Computed values

MgLa2Y (P4mm), (001) in-plane biaxial strain of -0.8% by r2SCAN (remark: without LO-TO splitting) -> highest optical phonon frequency at Γ 204 cm⁻¹
Al6TeO12 (R-3) by HSE06 (remark: without LO-TO splitting) -> highest optical phonon frequency at Γ 829 cm⁻¹